crystal, space group, system, functional, result, observed
Zr₂CuHg, No. 123, -, r2SCAN, lowest zone-centre optic mode frequency (negative when imaginary) 77.20 cm⁻¹, -
Pd₂In₃, No. 164, -, HSE06, lowest zone-centre optic mode frequency (negative when imaginary) 88.15 cm⁻¹, -
HfNi₂Si₂, No. 139, external pressure of 10 GPa, HSE06, lowest zone-centre optic mode frequency (negative when imaginary) 158.4 cm⁻¹, -
ordered Ga₀.₇₅Al₀.₂₅P₀.₅Sb₀.₅, No. 35, "under uniaxial strain of +4.5% in the [001] direction, other dimensions fixed", rVV10+SOC, lowest zone-centre optic mode frequency (negative when imaginary) 66.18 cm⁻¹, -
zinc-blende AlAs, F-43m, +2% biaxial strain in the (111) plane, r2SCAN, lowest zone-centre optic mode frequency (negative when imaginary) 341.5 cm⁻¹; mean high-frequency relative permittivity 8.368; long-wavelength index of refraction (isotropic average) 2.893; n_e − n_o -0.044, "unstrained AlAs (F-43m): refractive index 3 (at 900 nm); unstrained AlAs (sphalerite, F-43m): electronic permittivity 8.16 (extrapolated to high frequency)"
ditungsten nitride (W₂N), No. 194, (0001) in-plane biaxial strain of +0.8%, HSE06, lowest zone-centre optic mode frequency (negative when imaginary) 41.97 cm⁻¹, -
LiCuSc₂S₄, No. 121, with the lattice vectors of LiCuSc₂Se₄, HSE12, lowest zone-centre optic mode frequency (negative when imaginary) 59.03 cm⁻¹, -
Rb4BeAs2, R-3m, on the lattice of Cs4BeAs2, r2SCAN, lowest zone-centre optic mode frequency (negative when imaginary) 31.40 cm⁻¹, -